First-principles data

DFT (PBEsol) gives wurtzite GaN co-doped with Zn (6.25% of cation sites) and W (2.08% of cation sites) (zero external stress, single Ga$_{44}$Zn$_{3}$WN$_{48}$ SQS cell, lowest-lying free (unconstrained) switching path found, 48-f.u. cell) (remark: not checked against measurements) a switching barrier of 103.3 meV per formula unit.
r2SCAN meta-GGA gives wurtzite AlN co-doped with Mg (6.25% of cation sites) and W (2.08% of cation sites) (unstressed, one Al$_{44}$Mg$_{3}$WN$_{48}$ SQS, uniform polarity inversion across the flat-layer hexagonal state) (remark: not checked against measurements) a switching barrier of 187.5 meV per formula unit, an energy of the reversed state relative to the start, with the dopants left in place of -5.1 meV per formula unit and a spontaneous polarization (half the charge switched along c) of 131.6 μC/cm².
r2SCAN meta-GGA predicts that polar orthorhombic (Pca21) Hf0.25Zr0.75O2 with Ti on 6.25% of the cation sites (stress-free, one quasi-random Zr23Hf7Ti2O64 cell, uniform polarization reversal through the tetragonal structure) (remark: not checked against measurements) has a switching barrier of 43.6 meV per formula unit, an energy of the reversed state relative to the start, with the dopants left in place of 2.8 meV per formula unit and a spontaneous polarization (half the charge switched along c) of 50.0 μC/cm².
r2SCAN meta-GGA predicts that wurtzite AlN co-doped with Be (8.33% of cation sites) and Ge (8.33% of cation sites) (zero external stress, single Al$_{40}$Be$_{4}$Ge$_{4}$N$_{48}$ SQS cell, lowest-lying free (unconstrained) switching path found, 48-f.u. cell) (remark: not checked against measurements) has a switching barrier of 81.3 meV per formula unit.
DFT-LDA predicts that polar o-Hf$_{0.5}$Zr$_{0.5}$O$_{2}$ with 3.12% of the cations replaced by Zn and 1.56% of the O sites left vacant as compensation ((001) film with ε$_{xx}$ = ε$_{yy}$ = 0% in the film plane, one Zr$_{16}$Hf$_{15}$ZnO$_{63}$ SQS supercell, all polar units switched together via the tetragonal phase) (remark: not checked against measurements) has a switching barrier of 43.7 meV per formula unit, an energy of the reversed state relative to the start, with the dopants left in place of 9.1 meV per formula unit and a spontaneous polarization (half the charge switched along c) of 52.0 μC/cm².
DFT (PBEsol) gives wurtzite AlN with Mg on 16.7% of the cation sites and Si on 16.7% of the cation sites ((0001) film at +2% biaxial strain, one quasi-random Al32Mg8Si8N48 cell, uniform polarization reversal through the layered hexagonal structure) (remark: not checked against measurements) a switching barrier of 263.4 meV per formula unit, an energy of the reversed state relative to the start, with the dopants left in place of 0.9 meV per formula unit and a spontaneous polarization (half the charge switched along c) of 123.6 μC/cm².
DFT (PBEsol) gives wurtzite Al$_{0.75}$Sc$_{0.25}$N co-doped with Zn (2.08% of cation sites) and Zr (2.08% of cation sites) (zero external stress, single Al$_{34}$Sc$_{12}$ZrZnN$_{48}$ SQS cell, lowest-lying free (unconstrained) switching path found, 48-f.u. cell) (remark: not checked against measurements) a switching barrier of 68.1 meV per formula unit.
DFT-LDA predicts that polar orthorhombic (Pca21) Hf0.5Zr0.5O2 with Ca on 3.12% of the cation sites and W on 3.12% of the cation sites (stress-free, one quasi-random Hf15Zr15CaWO64 cell, uniform polarization reversal through the tetragonal structure) (remark: not checked against measurements) has a switching barrier of 46.9 meV per formula unit, an energy of the reversed state relative to the start, with the dopants left in place of -2.0 meV per formula unit and a spontaneous polarization (half the charge switched along c) of 56.2 μC/cm².
HSE06 on r2SCAN+rVV10 geometries predicts that wurtzite GaN alloyed with Fe at 4.17% of the cation sites (unstressed, one Ga$_{46}$Fe$_{2}$N$_{48}$ SQS, uniform polarity inversion across the flat-layer hexagonal state) (remark: not checked against measurements) has a switching barrier of 472.0 meV per formula unit.
DFT (PBEsol) gives polar orthorhombic (Pca21) Hf0.5Zr0.5O2 with Se on 1.56% of the anion sites (stress-free, one quasi-random Hf16Zr16O63Se cell, uniform polarization reversal with oxygen crossing the cation planes, through Pbcm) (remark: not checked against measurements) a switching barrier of 131.0 meV per formula unit, an energy of the reversed state relative to the start, with the dopants left in place of 1.2 meV per formula unit and a spontaneous polarization (half the charge switched along c) of 65.5 μC/cm².
DFT-LDA predicts that polar o-HfO$_{2}$ with 6.25% of the cations replaced by Gd and 1.56% of the O sites left vacant as compensation ((001) thin film, in-plane biaxial strain 0%, one Hf$_{30}$Gd$_{2}$O$_{63}$ quasirandom supercell, homogeneous ferroelectric switching along the polar/spacer layer-exchange path) (remark: not checked against measurements) has a switching barrier of 57.3 meV per formula unit, an energy of the reversed state relative to the start, with the dopants left in place of 20.3 meV per formula unit and a spontaneous polarization (half the charge switched along c) of 51.3 μC/cm².
r2SCAN meta-GGA gives polar o-HfO$_{2}$ with 6.25% of the cations replaced by Nd and 1.56% of the O sites left vacant as compensation ((111) thin film, in-plane biaxial strain +2%, one Hf$_{30}$Nd$_{2}$O$_{63}$ quasirandom supercell, homogeneous ferroelectric switching along the polar/spacer layer-exchange path) (remark: not checked against measurements; another path to the same state is lower) a switching barrier of 43.3 meV per formula unit.
HSE06 on r2SCAN+rVV10 geometries predicts that ferroelectric Pca21-phase HfO$_{2}$ with uncompensated V_O (1.56% of O sites) ((001) film at 0% biaxial strain, Hf32O63 cell, lowest unconstrained path found for polarization reversal in 32 formula units) (remark: not checked against measurements; a path that begins at a vacancy wasn't tried) has a switching barrier of 41.1 meV per formula unit.
HSE06 on r2SCAN+rVV10 geometries predicts that wurtzite AlN co-doped with 12.5% Mg and 12.5% Zr on the cation sublattice, with the dopants filling adjacent basal planes one after another (unstressed, Al$_{36}$Mg$_{6}$Zr$_{6}$N$_{48}$ simulation cell, polarization switching of 48 f.u. along the lowest unconstrained path identified) (remark: not checked against measurements) has a switching barrier of 67.2 meV per formula unit.
r2SCAN+rVV10 predicts that ferroelectric Pca21-phase HfO$_{2}$ with uncompensated V_O (3.12% of O sites) ((111) film at 0% biaxial strain, Hf32O62 cell, lowest unconstrained path found for polarization reversal in 32 formula units) (remark: not checked against measurements; a path that begins at a vacancy wasn't tried) has a switching barrier of 53.6 meV per formula unit.
HSE06 on r2SCAN+rVV10 geometries gives wurtzite GaN co-doped with Ca (8.33% of cation sites) and Si (8.33% of cation sites) ((0001) film, in-plane biaxial strain +2%, a single quasi-random Ga$_{40}$Ca$_{4}$Si$_{4}$N$_{48}$ configuration, best (lowest) unconstrained path found for reversing P in 48 f.u.) (remark: not checked against measurements) a switching barrier of 82.7 meV per formula unit.
r2SCAN+rVV10 predicts that wurtzite ZnO with Li on 8.33% of the cation sites and compensating vacancies on 4.17% of the O sites (zero external stress, single Zn$_{44}$Li$_{4}$O$_{46}$ SQS cell, lowest-lying free (unconstrained) switching path found, 48-f.u. cell) (remark: not checked against measurements) has a switching barrier of 51.6 meV per formula unit.
r2SCAN meta-GGA gives polar orthorhombic (Pca21) ZrO2 with Ca on 6.25% of the cation sites and W on 6.25% of the cation sites (stress-free, one quasi-random Zr28Ca2W2O64 cell, uniform polarization reversal with the polar and spacer layers swapping roles) (remark: not checked against measurements) a switching barrier of 23.6 meV per formula unit, an energy of the reversed state relative to the start, with the dopants left in place of -3.6 meV per formula unit and a spontaneous polarization (half the charge switched along c) of 50.4 μC/cm².
HSE06 on r2SCAN+rVV10 geometries gives polar o-Hf$_{0.5}$Zr$_{0.5}$O$_{2}$ with 6.25% of the cations replaced by Mg and 3.12% of the O sites left vacant as compensation ((001) thin film, in-plane biaxial strain 0%, one Hf$_{15}$Zr$_{15}$Mg$_{2}$O$_{62}$ quasirandom supercell, homogeneous ferroelectric switching along the polar/spacer layer-exchange path) (remark: not checked against measurements) a switching barrier of 51.2 meV per formula unit.
r2SCAN+rVV10 gives polar o-ZrO$_{2}$ with 6.25% of the cations replaced by Ca and 3.12% of the O sites left vacant as compensation ((001) thin film, in-plane biaxial strain +2%, one Zr$_{30}$Ca$_{2}$O$_{62}$ quasirandom supercell, homogeneous ferroelectric switching along the polar/spacer layer-exchange path) (remark: not checked against measurements; the polar phase is strongly distorted) a switching barrier of 21.0 meV per formula unit, an energy of the reversed state relative to the start, with the dopants left in place of 19.3 meV per formula unit and a spontaneous polarization (half the charge switched along c) of 34.6 μC/cm².
DFT (PBEsol) predicts that polar o-Hf$_{0.5}$Zr$_{0.5}$O$_{2}$ with 3.12% of the cations replaced by Sr and 1.56% of the O sites left vacant as compensation (biaxially strained (+1%) (001) film, single Zr$_{16}$Hf$_{15}$SrO$_{63}$ SQS, coherent polarization reversal, O-crossing path through Pbcm (cation planes traversed)) (remark: not checked against measurements) has a switching barrier of 151.3 meV per formula unit, an energy of the reversed state relative to the start, with the dopants left in place of 0.6 meV per formula unit and a spontaneous polarization (half the charge switched along c) of 66.1 μC/cm².
r2SCAN meta-GGA predicts that wurtzite GaN with Ca on 33.3% of the cation sites and Nb on 16.7% of the cation sites (stress-free, one quasi-random Ga24Ca16Nb8N48 cell, lowest unconstrained path found for polarization reversal in 48 formula units) (remark: not checked against measurements) has a switching barrier of 30.4 meV per formula unit.
r2SCAN+rVV10 predicts that polar orthorhombic HfO$_{2}$ with Ti substituting for 12.5% of the cations ((111) thin film, in-plane biaxial strain -2%, one Hf$_{28}$Ti$_{4}$O$_{64}$ quasirandom supercell, homogeneous ferroelectric switching along the polar/spacer layer-exchange path) (remark: not checked against measurements) has a switching barrier of 58.6 meV per formula unit, an energy of the reversed state relative to the start, with the dopants left in place of -0.8 meV per formula unit, a spontaneous polarization (half the charge switched along c) of 60.3 μC/cm² and a spontaneous polarization (normal to the film) of 36.0 μC/cm².
r2SCAN meta-GGA gives HfO$_{2}$ (polar orthorhombic, No. 29) doped with Ba and Ta on 3.12% and 6.25% of the cation sites respectively (stress-free, one SQS (Hf$_{29}$Ta$_{2}$BaO$_{64}$), homogeneous switching, polar layers become spacers and spacers become polar) (remark: not checked against measurements) a switching barrier of 45.8 meV per formula unit, an energy of the reversed state relative to the start, with the dopants left in place of -0.6 meV per formula unit and a spontaneous polarization (half the charge switched along c) of 51.4 μC/cm².
HSE06 on r2SCAN+rVV10 geometries gives polar o-ZrO$_{2}$ with 12.5% of the cations replaced by Sc and 3.12% of the O sites left vacant as compensation ((001) film with ε$_{xx}$ = ε$_{yy}$ = +2% in the film plane, one Zr$_{28}$Sc$_{4}$O$_{62}$ SQS supercell, all polar units switched together via the tetragonal phase) (remark: not checked against measurements; the polar phase is strongly distorted; probably an upper bound; the tetragonal structure is distorted) a switching barrier of 17.1 meV per formula unit.
DFT-LDA gives polar o-Hf$_{0.75}$Zr$_{0.25}$O$_{2}$ with 6.25% of the cations replaced by La and 1.56% of the O sites left vacant as compensation (σ = 0, Hf$_{23}$Zr$_{7}$La$_{2}$O$_{63}$ SQS (one configuration), homogeneous P reversal through Pbcm, O anions traversing the metal planes) (remark: not checked against measurements) a switching barrier of 143.1 meV per formula unit, an energy of the reversed state relative to the start, with the dopants left in place of 4.0 meV per formula unit and a spontaneous polarization (half the charge switched along c) of 65.7 μC/cm².
HSE06 on r2SCAN+rVV10 geometries predicts that wurtzite GaN co-doped with Be (4.17% of cation sites) and Ge (4.17% of cation sites) (zero external stress, single Ga$_{44}$Be$_{2}$Ge$_{2}$N$_{48}$ SQS cell, lowest-lying free (unconstrained) switching path found, 48-f.u. cell) (remark: not checked against measurements) has a switching barrier of 109.6 meV per formula unit.
DFT-LDA gives wurtzite GaN co-doped with Li (4.17% of cation sites) and Nb (4.17% of cation sites) (unstressed, one Ga$_{44}$Li$_{2}$Nb$_{2}$N$_{48}$ SQS, uniform polarity inversion across the flat-layer hexagonal state) (remark: not checked against measurements) a switching barrier of 375.5 meV per formula unit, an energy of the reversed state relative to the start, with the dopants left in place of 2.5 meV per formula unit and a spontaneous polarization (half the charge switched along c) of 134.5 μC/cm².
DFT-LDA gives Y,Gd-codoped polar orthorhombic (Pca2_1) ZrO$_{2}$ with Y on 3.12% and Gd on 3.12% of the cation sites and compensating vacancies on 1.56% of the O sites (stress-free, single Zr$_{30}$YGdO$_{63}$ special quasirandom structure, collective polarization reversal through the nonpolar tetragonal intermediate) (remark: not checked against measurements) a switching barrier of 27.8 meV per formula unit, an energy of the reversed state relative to the start, with the dopants left in place of 15.4 meV per formula unit and a spontaneous polarization (half the charge switched along c) of 50.0 μC/cm².
DFT-LDA gives polar o-ZrO$_{2}$ with 6.25% of the cations replaced by La and 1.56% of the O sites left vacant as compensation ((111) film with ε$_{xx}$ = ε$_{yy}$ = 0% in the film plane, one Zr$_{30}$La$_{2}$O$_{63}$ SQS supercell, all polar units switched together via the tetragonal phase) (remark: not checked against measurements) a switching barrier of 42.4 meV per formula unit, an energy of the reversed state relative to the start, with the dopants left in place of 36.4 meV per formula unit and a spontaneous polarization (half the charge switched along c) of 46.4 μC/cm².
DFT (PBEsol) gives wurtzite AlN with Li on 8.33% of the cation sites and P on 8.33% of the cation sites (stress-free, one quasi-random Al40Li4P4N48 cell, lowest unconstrained path found for polarization reversal in 48 formula units) (remark: not checked against measurements) a switching barrier of 61.6 meV per formula unit.
DFT-LDA gives polar orthorhombic (Pca21) Hf0.5Zr0.5O2 with Sc on 12.5% of the cation sites and compensating vacancies on 3.12% of the O sites ((111) film at 0% biaxial strain, one quasi-random Hf14Zr14Sc4O62 cell, lowest unconstrained path found for polarization reversal in 32 formula units) (remark: not checked against measurements) a switching barrier of 16.4 meV per formula unit.